Q: What does r²SCAN give for KNaMg2Si4O10F2 (space group C2/m) (-4.5% uniaxial strain along [100])?
A: The unit-cell parameter a is 5.054 Å, the lattice constant b is 9.217 Å, the c-axis lattice parameter is 10.25 Å, the density ρ is 2.966 g/cm³, the mean distance to the closest neighbouring atom is 1.780 Å and the d<sub>min</sub>(Si–first shell) is 1.584 Å.

Task: estimate the r²SCAN result for Mg2 Se1 Te1 (space group R-3m) ((0001)-plane biaxial strain: -1.6%).
Answer: unit-cell parameter a 3.972 Å, c-axis lattice parameter 19.97 Å, density ρ 4.659 g/cm³, mean distance to the closest neighbouring atom 2.802 Å, d<sub>min</sub>(Mg–first shell) 2.769 Å and longest center-to-vertex distance in the Mg coordination polyhedron 2.901 Å

Task: estimate the r²SCAN result for Ca2 Sn1 Te3 (space group Immm) (-1% axial strain in the [010] direction).
Answer: unit-cell parameter a 4.524 Å, lattice constant b 6.321 Å, c-axis lattice parameter 13.63 Å, density ρ 4.956 g/cm³, mean distance to the closest neighbouring atom 3.161 Å and d<sub>min</sub>(Sn–first shell) 3.161 Å

Task: estimate the HSE result for Ba1 Mo2 O8 Sr1 (space group Pm) ((100)-plane biaxial strain: -0.8%).
Answer: unit-cell parameter a 4.650 Å, lattice constant b 5.808 Å, c-axis lattice parameter 7.437 Å, density ρ 4.521 g/cm³, mean distance to the closest neighbouring atom 1.878 Å and d<sub>min</sub>(Mo–first shell) 1.734 Å

Q: What does r²SCAN give for Sr2Au (space group Pnnm)?
A: The unit-cell parameter a is 7.252 Å, the lattice constant b is 7.589 Å, the c-axis lattice parameter is 4.530 Å, the density ρ is 4.958 g/cm³, the mean distance to the closest neighbouring atom is 3.124 Å and the d<sub>min</sub>(Sr–first shell) is 3.124 Å.

Q: What does r²SCAN give for Mg3 S1 Se2 (space group Immm) ((001)-plane biaxial strain: +2%)?
A: The unit-cell parameter a is 3.873 Å, the lattice constant b is 5.488 Å, the c-axis lattice parameter is 11.30 Å, the density ρ is 3.637 g/cm³, the mean distance to the closest neighbouring atom is 2.671 Å and the d<sub>min</sub>(Se–first shell) is 2.705 Å.

In the lab, unstrained SiS2 (Ibam) shows a density of 2020 kg/m³ (298 K).
Task: estimate the HSE06+D3 result for CdI2-type silicon disulfide (space group P-3m1) ((0001)-plane biaxial strain: +1.5%).
Answer: unit-cell parameter a 3.306 Å, c-axis lattice parameter 5.938 Å, density ρ 2.724 g/cm³, mean distance to the closest neighbouring atom 2.304 Å, d<sub>min</sub>(S–first shell) 2.304 Å and longest center-to-vertex distance in the S coordination polyhedron 2.304 Å

Q: What does r²SCAN give for Pt1 Ta4 (space group Fmmm)?
A: The unit-cell parameter a is 3.580 Å, the lattice constant b is 4.387 Å, the c-axis lattice parameter is 22.18 Å, the density ρ is 17.52 g/cm³, the mean distance to the closest neighbouring atom is 2.783 Å and the avg. distance from Ta to its 14 NNs is 3.040 Å.

Task: estimate the r²SCAN result for YZr4O9 (space group P1) (at 5 GPa).
Answer: unit-cell parameter a 5.158 Å, lattice constant b 5.991 Å, c-axis lattice parameter 6.277 Å, density ρ 5.939 g/cm³, mean distance to the closest neighbouring atom 2.096 Å and d<sub>min</sub>(O–first shell) 2.026 Å

Measurements on unstrained MgAl2O4 (Fd-3m) find a density of 3.57 g/cm³. Measurements on unstrained MgAl2O4 (spinel, Fd-3m) find a = 8.08 Å (299 K, X-ray diffraction).
Q: What does r²SCAN give for normal spinel magnesium aluminum oxide (-1.5% axial strain in the [111] direction)?
A: The unit-cell parameter a is 8.054 Å, the density ρ is 3.618 g/cm³, the mean distance to the closest neighbouring atom is 1.911 Å, the d<sub>min</sub>(Mg–first shell) is 1.921 Å, the longest center-to-vertex distance in the Mg coordination polyhedron is 1.935 Å and the mean strain normal to the load axis is 0.302 %.

Task: estimate the r²SCAN result for As2 Cr3 O2 Sr2 (space group I-4m2) (under an applied pressure of 12 GPa).
Answer: unit-cell parameter a 3.960 Å, c-axis lattice parameter 17.24 Å, density ρ 6.304 g/cm³, mean distance to the closest neighbouring atom 2.323 Å, d<sub>min</sub>(Cr–first shell) 1.980 Å and longest center-to-vertex distance in the Cr coordination polyhedron 2.479 Å

Q: What does r²SCAN give for As2 Na1 O7 Y1 (space group C2) (-1% axial strain in the [100] direction)?
A: The unit-cell parameter a is 7.051 Å, the lattice constant b is 9.185 Å, the c-axis lattice parameter is 4.984 Å, the density ρ is 3.935 g/cm³, the mean distance to the closest neighbouring atom is 1.785 Å and the mean strain normal to the load axis is 0.265 %.